{"compound": "α-cristobalite SiO2(101) surface with 4.9 F atoms per nm²", "system": "recoil ejection of SiF from the surface, kick 50° from the outward normal at a random open azimuth to the group SiF as a whole, which has 3 Si-O bonds to the surface and whose Si lies 1.45 Å below the highest atom, 1.63 nm² cell at 0 K, one trajectory after a recoil of 29.55 eV", "method": "r²SCAN molecular dynamics", "change in SiF height from 0 to 7.44 fs [Å]": 0.51, "change in SiF height from 0 to 17.27 fs [Å]": 1.05, "change in SiF height from 0 to 28.75 fs [Å]": 1.54, "change in SiF height from 0 to 40.65 fs [Å]": 2.00, "change in SiF height from 0 to 55.91 fs [Å]": 2.54, "change in SiF height from 0 to 71.71 fs [Å]": 3.02}
{"compound": "(Sc, Nb) co-doped BaZrO3 perovskite (1 Sc and 1 Nb on Zr sites per 8 f.u.)", "system": "most stable configuration found, cell and ions fully relaxed, C2/m symmetry", "method": "r²SCAN+rVV10", "remark": "not checked against measurements; its symmetry isn't settled", "average length of the bonds to scandium [Å]": 2.117, "shortest Sc–ligand distance [Å]": 2.088, "effective coordination number (ECN) of scandium": 5.9, "largest scandium shift from the ideal position [Å]": 0.00, "largest oxygen shift from the ideal position [Å]": 0.11}
{"compound": "one zirconium atom incorporated substitutionally on the silicon sublattice of tetragonal MoSi2 at 4.5 Å below the Mo/Si-terminated (110) surface", "method": "BEEF-vdW on rescaled rev-vdW-DF2 geometries", "remark": "the same calculation in rev-vdW-DF2 missed its lab check on pure metals", "energy to replace one silicon atom with zirconium using the elemental solids as reservoirs [eV]": 1.93}
{"compound": "InGaZnO4 (amorphous)", "system": "reaction Ga-O + NH3 → Ga-NH2 + H-O of one molecule with one Ga-O bond, one representative site: d(Ga–O) = 1.84 Å, attacked Ga neighbors 4 O, leaving O neighbors 2 Ga + 1 Zn, ∠Ga–O–X = 115°, 122° from this bond", "method": "r²SCAN+rVV10", "remark": "a learned potential made the glass; other bonds change too; the attacked bond doesn't fully break; includes a lasting rearrangement of the glass", "zero-point vibrational energy (ZPVE) correction to the saddle-point energy relative to the free molecule and the gas-free glass [eV]": 0.03, "ZPE correction to ΔE_rxn (relative to the separated gas molecule and glass) [eV]": 0.14}
{"compound": "α-Al2O3", "space_group": "R-3c", "system": "Mn on Al's site, charge -1, spin 5/2, about C3 symmetry, nucleus: Mn with 6 O at 1.99 to 2.21 Å, part of the defect and with the most spin", "method": "HSE06 hybrid DFT", "remark": "transition-metal guests' couplings missed their lab check; the orbital term is left out, and may be large", "⁵⁵Mn isotropic hyperfine coupling constant [MHz]": -147, "⁵⁵Mn dipolar HFC constant (A∥ − A_iso)/2 [MHz]": -1.26}
{"compound": "interstitial hydrogen near the interfaces of SiO2 with the two polar faces of 4H-SiC (model 3)", "system": "2.0 Å into the amorphous SiO2 from interface 2, the C face, (000-1), of 4H-SiC against SiO2, bonded to 1 C at charge +1, bonded to 1 C at charge -1, Fermi level at the VBM of 4H-SiC, against H2 molecules", "method": "HSE06 hybrid DFT", "remark": "one site in one model; its depth differs with its charge; not checked against measurements", "ΔE_f, charge state +1 [eV]": -0.62}
{"compound": "amorphous indium gallium zinc oxide with an atomic ratio of In:Ga:Zn = 3:2:1", "system": "O atom (bonded to 3 In and 1 Ga; 2.82 Å from the defect) at interstitial H (charge -1; as H on metal; nearest metals Ga at 1.7 Å, Ga at 1.9 Å, Ga at 2.8 Å, Ga at 2.9 Å and In at 3.3 Å)", "method": "HSE06 on r²SCAN geometries", "remark": "such values missed their lab check; a learned potential made the glass; usually not the lowest form at this charge", "¹⁷O QCC (C_Q) [MHz]": 3.18}
{"compound": "F-terminated m-HfO2(-111) (18.3 F nm⁻²)", "system": "ligand transfer F* + HBr → Br* + HF, which hands Br to a top Hf atom (originally bonded to 5 F and 3 O), 1.31 nm² supercell", "method": "r²SCAN+rVV10", "remark": "not checked against measurements; a surface atom is also pulled from its site; other bonds change too; the product has a lower form; the starting site has a lower form; the surface is metastable, as it has a lower form", "reaction energy at infinite separation of both reactants and products [eV]": 1.14, "ΔE_des of the gaseous product [eV]": 1.06}
{"compound": "the reaction (Cp)* → cyclo[CCHCHCHCH]* + H* on Al/Cu-terminated η2-CuAl(001) (axes b < c < a)", "method": "harmonic transition-state theory on rev-vdW-DF2", "remark": "this method missed its lab check on barriers", "decadic logarithm of the forward rate coefficient in s⁻¹ at 200 °C": -0.6, "decadic logarithm of the forward rate coefficient in s⁻¹ at 300 °C": 1.7, "decadic logarithm of the forward rate coefficient in s⁻¹ at 400 °C": 3.4, "log10 of the backward rate constant in site⁻¹ s⁻¹ at 300 °C and unit coverages": 2.1}
{"compound": "rutile TiO2 with 2 Ti replaced by Nd and 1 oxygen vacancy in a supercell of 12 formula units", "system": "space group P1, lowest-energy configuration sampled, fully relaxed at zero pressure, a ≤ b in the parent rutile frame", "method": "DFT-LDA", "remark": "the same calculation in r2SCAN+rVV10 missed its lab check; the rutile cell is partly reconstructed; the rutile cell can't hold a distortion that may lower it; the cell is polar, so this may be a frozen ferroelectric's response; undoped rutile TiO2 comes out much too soft", "b-axis soft-mode frequency [cm^-1]": 211}
{"compound": "cubic Rh", "space_group": "#225", "system": "crystal surface cut parallel to the (5 3 -1) plane, miscut from (110), without reconstruction", "method": "LDA on rescaled PBEsol geometries", "remark": "not checked against measurements", "electron work function [eV]": 5.00}
{"compound": "wurtzite AlN", "space_group": "P63mc", "system": "B on Al's site next to B on Al's site, charge -1, spin 1/2, about C1 symmetry, nucleus: Al with 4 N at 1.90 to 1.96 Å, 3.06 Å from the atom with the most spin", "method": "HSE06 hybrid DFT", "remark": "this charge is never the stable one; the isotropic part lacks core polarization", "aluminum-27 A-tensor principal value closest to zero [MHz]": 28.0, "aluminum-27 A-tensor principal value ranked second by magnitude [MHz]": 28.6, "principal ²⁷Al hyperfine coupling of largest magnitude [MHz]": 33.5}
{"compound": "amorphous In-Ga-Zn oxide (In:Ga:Zn = 1:1:2)", "system": "In atom (neighbours O at 2.04, 2.09, 2.12, 2.16 and 2.17 Å; nearest metal Zn at 3.00 Å; 3.94 Å from the defect) at an O vacancy holding one H (charge 0; as H on metal; the missing O was bonded to 3 In and 1 Zn; nearest metals Zn at 1.9 Å, In at 2.0 Å, In at 2.3 Å, In at 2.6 Å and Zn at 3.7 Å)", "method": "r2SCAN meta-GGA", "remark": "not checked against measurements; a learned potential made the glass; it may ionize in a larger cell; this method's Ga and In couplings were 30 to 70% too small in two measured radicals; the isotropic part lacks core polarization; this form is never the stable one in HSE06", "¹¹⁵In Fermi contact hyperfine coupling [MHz]": 198, "smallest-magnitude principal value of the ¹¹⁵In hyperfine tensor [MHz]": 193, "¹¹⁵In hyperfine interaction along the principal axis of second-strongest coupling [MHz]": 193, "A_max(¹¹⁵In) (hyperfine principal value of largest magnitude) [MHz]": 207}
{"compound": "vapor-phase ligand metathesis of InF3 with SiH2Cl2 giving InHF2 and SiHCl2F", "method": "PW6B95-D3(BJ)//ωB97X-D3(BJ)", "remark": "not checked against measurements", "enthalpy of activation at 298 K (singlet pathway, from separated reactants) [kJ mol⁻¹]": -14.7}
{"compound": "molybdenum (110) with 0.5 monolayer of adsorbed oxygen in threefold hollow sites, forming a (2×1) superstructure", "system": "one impact of a neutral 50 eV Ar atom, perpendicular incidence, aimed 0.1 Å off the highest Mo atom, path 1.77 Å from O (1.1 Å above the top) and 1.78 Å from O (1.1 Å above the top), substrate at 0 K, depths from the host's highest atom, positive downward, negative above", "method": "r²SCAN molecular dynamics", "remark": "one trajectory, not a mean", "kinetic energy of the target slab 0.8 fs into the simulation [eV]": 0.00, "kinetic energy of the target slab 5 fs into the simulation [eV]": 0.00, "kinetic energy of the target slab 9.2 fs into the simulation [eV]": 0.00, "kinetic energy of the target slab 13.5 fs into the simulation [eV]": 0.11, "kinetic energy of the target slab 18 fs into the simulation [eV]": 1.16, "kinetic energy of the target slab 21.3 fs into the simulation [eV]": 7.67}
{"compound": "non-crystalline Ga-Zn oxide of metal composition Ga:Zn = 1:1", "system": "Ga atom (bonded to 4 O at 1.85 to 1.93 Å), quenched sample no. 4, free of defects", "method": "r²SCAN with semicore states", "remark": "such values missed their lab check; a learned potential made the glass; the sign means little, as η is near 1", "C_Q (e²qQ/h) of ⁷¹Ga [MHz]": 19.4}